First-principles data

V_O near the a-Al2O3/bixbyite-In2O3(001) interface (5.2 angstroms inside the Al2O3 (amorphous) from interface 1) was studied in HSE06 (remark: one site in one model; one charge is only metastable; the defect moves or rebonds away from this site; a lower structure may be missing; this method missed its lab check), where its charge-transition level (+2/+1) above the valence band edge of bixbyite In2O3 equals 5.07 eV and its charge-transition level (+2/0) above the valence band edge of bixbyite In2O3 equals 4.61 eV.